First-principles data

crystal & functional & stretched Al-N bond length in the TS geometry (bond breaking) [angstrom] & magnitude of the imaginary frequency at the transition state in the rigid-slab approximation [cm-1] & total net Bader charge of the adsorbed species in the TS geometry [e] & zero-point energy contribution to the forward activation barrier [eV] \\
\hline
reaction Al(N(CH3)2)2(EtCp)* → Al(N(CH3)2)(EtCp)* + N(CH3)2* on Al/Ir-terminated IrAl(110) & rev-vdW-DF2 & 2.47 & 288 & -0.28 & -0.05 \\